{"compound": "Cd1 O2 Zn1", "space_group": "P-6m2", "method": "r²SCAN", "remark": "doubtful: the cell and its end members may not have kept one structure", "ΔE_mix vs. P63/mmc CdO and P63/mmc ZnO [meV atom⁻¹]": 126.6}